Calculations on BiSbSe$_{2}$I$_{2}$ in Pmn2$_{1}$ with PBE+D3(BJ) yield a calculated width of the largest electronic gap close to E$_{F}$ of 1.366 eV and a calculated highest occupied to lowest unoccupied eigenvalue gap of 1.366 eV.
With LAK, we obtain for O substituting for N (ON) in HfMoN$_{2}$ in P-6m2 (1 in 18) (remark: doubtful: it includes the strain energy of another functional's geometry) an energy of substitution of -1.04 eV.
Calculations on Si substituting for As (SiAs) in In$_{4}$AlGaP$_{4}$As$_{2}$ in P2 (1 in 4) with GGA-PBEsol yield a calculated width of the largest electronic gap close to E$_{F}$ of 0.458 eV and a calculated highest occupied to lowest unoccupied eigenvalue gap of 0.000 eV.
Calculations on a (100)-oriented surface of TiMo in Cmmm (7.8 Å film) with r²SCAN (remark: doubtful: it includes the strain energy of another functional's geometry) yield an E$_{surf}$ of 2.60 J/m².